First-principles data

With r2SCAN, we obtain for a neutral Au-on-Mg antisite (site 1 of 2) in Mg2Au in Pnma (24-atom cell) an average displacement of first-nearest-neighbor atoms away from the defect site of -0.037 Å and a displacement d$_{max}$ of the most displaced host atom of 0.265 Å.

Calculations on a neutral vacancy on the zirconium sublattice (VZr) (site 4 of 4) in ordered Hf$_{0.2}$Zr$_{0.8}$Se$_{1.4}$Te$_{0.6}$ in P3m1, No. 156 (45 atoms per supercell) with r2SCAN+D3(BJ) yield an average displacement of first-nearest-neighbor atoms away from the defect site of -0.096 Å and a displacement d$_{max}$ of the most displaced host atom of 0.236 Å.

Calculations on a neutral arsenic-on-palladium antisite (AsPd) (site 3 of 3) in La$_2$Pd$_4$As$_3$Te in P$\bar{4}$m2, No. 115 (30 atoms per supercell) with r2SCAN yield an average displacement of first-nearest-neighbor atoms away from the defect site of 0.225 Å and a displacement d$_{max}$ of the most displaced host atom of 0.884 Å.

With r2SCAN, we obtain for a neutral rhodium-on-zinc antisite (RhZn) (next to 4 Rh and 4 Zn) in Sr$_2$Rh$_5$Zn$_5$ in Pmmm, No. 47 (24 atoms per supercell) an average displacement of first-nearest-neighbor atoms away from the defect site of -0.008 Å and a displacement d$_{max}$ of the most displaced host atom of 0.049 Å.